Computed values

- La₂CI₂ in P3̄m1, no. 164: PBE E_form -0.89 eV per atom
- Li2Ti2O5 in P2/m: r2SCAN E_form -2.98 eV per atom
- LiNiFeF₆ in C2/m, no. 12: PBE E_form -2.18 eV per atom
- Cs₂CuMnF₆ in I4/mmm, no. 139: r2SCAN+rVV10 E_form -2.71 eV per atom
- SrCaSn in Pnma, no. 62: PBE E_form -0.68 eV per atom
- rubidium ferrite in P2₁2₁2₁, no. 19: r2SCAN+U E_form -1.78 eV per atom
- Rb₂VMoF₆ in Fm3̄m, no. 225: PBE E_form -2.22 eV per atom
- AlAsO4 in I-4: r2SCAN E_form -2.16 eV per atom; vs expt.: AlAsO4 (P3121): formation enthalpy = -1431.1 kJ/mol (298.15 K)
- NiCoFe2Se8 in P2: r2SCAN+rVV10 E_form -0.33 eV per atom
- Y₃Mg₃Co₄ in Cmmm, no. 65: r2SCAN E_form -0.09 eV per atom
- CsThICl3F in Pnma: r2SCAN+rVV10 E_form -2.65 eV per atom
- AlPO4-34 in R-3: r2SCAN E_form -2.84 eV per atom; vs expt.: AlPO4 (phase not stated): formation enthalpy = -1733.8 kJ/mol (single crystal, 298 K)
- Pr₂NiFeO₆ in P2₁/c, no. 14: r2SCAN+U E_form -2.59 eV per atom
- Ge₂Te in P3̄m1, no. 164: r2SCAN+rVV10 E_form 0.04 eV per atom
- GdNb4Ge in Cmcm: r2SCAN E_form -0.30 eV per atom
- Cs₂YAlF₆ in R3m, no. 160: r2SCAN E_form -3.26 eV per atom
- Na₂MnS₂ in Ibam, no. 72: r2SCAN E_form -1.27 eV per atom
- Ac₂HAsO₂ in Cm, no. 8: LDA E_form -2.41 eV per atom
- BaZn2Ga2 in I4/mmm: r2SCAN E_form -0.36 eV per atom
- RbAlTi₃O₈ in Amm2, no. 38: r2SCAN E_form -3.18 eV per atom
- KNiCoF₆ in Cccm, no. 66: r2SCAN+U E_form -2.42 eV per atom
- Cu₂ZnGeTe₄ in I4̄, no. 82: HSEsol E_form -0.28 eV per atom
- CaScIr₄B₄ in F222, no. 22: r2SCAN E_form -0.73 eV per atom
- MgCoNi in Imma, no. 74: r2SCAN E_form -0.07 eV per atom
- Bi₃O₃ClF₂ in Aem2, no. 39: PBE E_form -1.61 eV per atom
- KBa₃Ag₄O₈ in I4/mmm, no. 139: r2SCAN E_form -1.38 eV per atom
- Th4VS5 in R-3m: r2SCAN E_form -1.82 eV per atom
- In2ZrBr6 in Fm-3m: optB86b-vdW E_form -1.11 eV per atom
- Li2PdO3 in C2/m: PBE E_form -1.30 eV per atom
- Cs₂H₁₇ in P3, no. 143, ISPIN = 1: r2SCAN E_form -0.03 eV per atom
- CsBi in I4₁/a, no. 88: PBE E_form -0.40 eV per atom
- NaBiSeS in Cc, no. 9: HSE06+D3 E_form -0.83 eV per atom